Computed values

* InPd6Sb (P-6m2): DFT (PBEsol) second-order elastic constant C33 282.3 GPa, second-order elastic constant C44 29.12 GPa, Poisson's ratio (Voigt–Reuss–Hill average) 0.377, polycrystalline longitudinal elastic wave velocity vl 4.554 km s⁻¹, shear sound speed (polycrystalline) 2.023 km s⁻¹, Debye characteristic temperature from elastic data 271.5 K
* VGeO4 (I41md): r2SCAN meta-GGA second-order elastic constant C33 494.4 GPa, second-order elastic constant C44 155.0 GPa, largest local spin magnetic moment μ_spin 0.875 Bohr magnetons, Poisson's ratio (Voigt–Reuss–Hill average) 0.271, polycrystalline longitudinal elastic wave velocity vl 9.056 km s⁻¹, shear sound speed (polycrystalline) 5.075 km s⁻¹
* SnV3Ta2 (P63/mmc): DFT (PBEsol) second-order elastic constant C33 333.2 GPa, second-order elastic constant C44 53.69 GPa, Poisson's ratio (Voigt–Reuss–Hill average) 0.369
* Hf4RuRh3 (I4/mmm): DFT (PBEsol) second-order elastic constant C33 235.8 GPa, second-order elastic constant C44 65.70 GPa, Poisson's ratio (Voigt–Reuss–Hill average) 0.388, polycrystalline longitudinal elastic wave velocity vl 4.325 km s⁻¹, shear sound speed (polycrystalline) 1.849 km s⁻¹, Debye characteristic temperature from elastic data 242.9 K
* IrLu6O12 (R-3): r2SCAN meta-GGA second-order elastic constant C33 277.9 GPa, second-order elastic constant C44 84.23 GPa, largest local spin magnetic moment μ_spin 1.380 Bohr magnetons, Poisson's ratio (Voigt–Reuss–Hill average) 0.304, polycrystalline longitudinal elastic wave velocity vl 5.173 km s⁻¹, shear sound speed (polycrystalline) 2.743 km s⁻¹
* LaPt2Ga (P63/mmc): DFT (PBEsol) second-order elastic constant C33 129.0 GPa, second-order elastic constant C44 35.23 GPa, Poisson's ratio (Voigt–Reuss–Hill average) 0.345, polycrystalline longitudinal elastic wave velocity vl 3.645 km s⁻¹, shear sound speed (polycrystalline) 1.771 km s⁻¹, Debye characteristic temperature from elastic data 217.9 K
* V3ZrC4 (R-3m): DFT (PBEsol) second-order elastic constant C33 527.9 GPa, second-order elastic constant C44 228.6 GPa, Poisson's ratio (Voigt–Reuss–Hill average) 0.224, polycrystalline longitudinal elastic wave velocity vl 9.476 km s⁻¹, shear sound speed (polycrystalline) 5.651 km s⁻¹, Debye characteristic temperature from elastic data 874.4 K
* Ti8In (I4/mmm): DFT (PBEsol) second-order elastic constant C33 133.3 GPa, second-order elastic constant C44 88.17 GPa, Poisson's ratio (Voigt–Reuss–Hill average) 0.314, polycrystalline longitudinal elastic wave velocity vl 5.789 km s⁻¹, shear sound speed (polycrystalline) 3.012 km s⁻¹, Debye characteristic temperature from elastic data 389.5 K
* Y4InS3 (I4/mmm): HSE06 hybrid DFT second-order elastic constant C33 195.0 GPa, second-order elastic constant C44 33.87 GPa, maximum zone-centre phonon frequency ω_max of the modelled cell 287.3 1/cm, Poisson's ratio (Voigt–Reuss–Hill average) 0.241, polycrystalline longitudinal elastic wave velocity vl 5.347 km s⁻¹, shear sound speed (polycrystalline) 3.122 km s⁻¹
* AlZnIr2 (P4/mmm): DFT (PBEsol) second-order elastic constant C33 366.3 GPa, second-order elastic constant C44 138.7 GPa, Poisson's ratio (Voigt–Reuss–Hill average) 0.287, polycrystalline longitudinal elastic wave velocity vl 5.216 km s⁻¹, shear sound speed (polycrystalline) 2.853 km s⁻¹, Debye characteristic temperature from elastic data 399.3 K
* AlWN2 (P3m1): DFT (PBEsol) second-order elastic constant C33 536.1 GPa, second-order elastic constant C44 83.30 GPa, Poisson's ratio (Voigt–Reuss–Hill average) 0.328, polycrystalline longitudinal elastic wave velocity vl 6.543 km s⁻¹, shear sound speed (polycrystalline) 3.311 km s⁻¹, Debye characteristic temperature from elastic data 495.9 K
* TiMoN (P4/nmm): DFT (PBEsol) second-order elastic constant C33 474.7 GPa, second-order elastic constant C44 101.7 GPa, Poisson's ratio (Voigt–Reuss–Hill average) 0.294, polycrystalline longitudinal elastic wave velocity vl 7.564 km s⁻¹, shear sound speed (polycrystalline) 4.089 km s⁻¹, Debye characteristic temperature from elastic data 600.0 K
* Pd3MoHf4 (P4/mmm): DFT (PBEsol) second-order elastic constant C33 210.8 GPa, second-order elastic constant C44 52.23 GPa, Poisson's ratio (Voigt–Reuss–Hill average) 0.378, polycrystalline longitudinal elastic wave velocity vl 4.111 km s⁻¹, shear sound speed (polycrystalline) 1.820 km s⁻¹, Debye characteristic temperature from elastic data 234.6 K
* Ba2Pt3Zn6 (P-62m): DFT (PBEsol) second-order elastic constant C33 75.28 GPa, second-order elastic constant C44 18.84 GPa, Poisson's ratio (Voigt–Reuss–Hill average) 0.340, polycrystalline longitudinal elastic wave velocity vl 3.150 km s⁻¹, shear sound speed (polycrystalline) 1.552 km s⁻¹, Debye characteristic temperature from elastic data 190.5 K
* TaSe2 (R-3m): r²SCAN+D3(BJ) second-order elastic constant C33 50.74 GPa, second-order elastic constant C44 8.18 GPa, Poisson's ratio (Voigt–Reuss–Hill average) 0.256
* Ba6Pd2Zn (P-31m): DFT (PBEsol) second-order elastic constant C33 25.87 GPa, second-order elastic constant C44 8.87 GPa, Poisson's ratio (Voigt–Reuss–Hill average) 0.294, polycrystalline longitudinal elastic wave velocity vl 2.485 km s⁻¹, shear sound speed (polycrystalline) 1.341 km s⁻¹, Debye characteristic temperature from elastic data 125.9 K
* ordered TiTa0.25Nb0.75Ru2 (R-3m): DFT (PBEsol) second-order elastic constant C33 362.9 GPa, second-order elastic constant C44 64.77 GPa, Poisson's ratio (Voigt–Reuss–Hill average) 0.367
* CuCo2Mo (I4/mmm): r2SCAN meta-GGA second-order elastic constant C33 348.7 GPa, second-order elastic constant C44 146.9 GPa, Poisson's ratio (Voigt–Reuss–Hill average) 0.318, polycrystalline longitudinal elastic wave velocity vl 6.367 km s⁻¹, shear sound speed (polycrystalline) 3.291 km s⁻¹, Debye characteristic temperature from elastic data 484.3 K
* Au6BaGe (R-3m): DFT (PBEsol) second-order elastic constant C33 117.9 GPa, second-order elastic constant C44 5.19 GPa, Poisson's ratio (Voigt–Reuss–Hill average) 0.423
* Al2Mo3Ti3 (R32): DFT (PBEsol) second-order elastic constant C33 264.3 GPa, second-order elastic constant C44 65.79 GPa, Poisson's ratio (Voigt–Reuss–Hill average) 0.342, polycrystalline longitudinal elastic wave velocity vl 6.189 km s⁻¹, shear sound speed (polycrystalline) 3.033 km s⁻¹, Debye characteristic temperature from elastic data 407.9 K
* Ir8Hf (I4/mmm): DFT (PBEsol) second-order elastic constant C33 530.4 GPa, second-order elastic constant C44 242.1 GPa, Poisson's ratio (Voigt–Reuss–Hill average) 0.259, polycrystalline longitudinal elastic wave velocity vl 5.276 km s⁻¹, shear sound speed (polycrystalline) 3.008 km s⁻¹, Debye characteristic temperature from elastic data 407.5 K
* V-phase AlSc2Si2: r2SCAN meta-GGA second-order elastic constant C33 178.2 GPa, second-order elastic constant C44 102.2 GPa, Poisson's ratio (Voigt–Reuss–Hill average) 0.203, polycrystalline longitudinal elastic wave velocity vl 8.034 km s⁻¹, shear sound speed (polycrystalline) 4.903 km s⁻¹, Debye characteristic temperature from elastic data 622.5 K
* Zr2PS2 (R-3m): BEEF-vdW second-order elastic constant C33 29.50 GPa, second-order elastic constant C44 5.42 GPa, Poisson's ratio (Voigt–Reuss–Hill average) 0.264
* Rh3Si (I4/mcm): DFT (PBEsol) second-order elastic constant C33 435.9 GPa, second-order elastic constant C44 91.17 GPa, Poisson's ratio (Voigt–Reuss–Hill average) 0.331, polycrystalline longitudinal elastic wave velocity vl 6.165 km s⁻¹, shear sound speed (polycrystalline) 3.099 km s⁻¹, Debye characteristic temperature from elastic data 438.4 K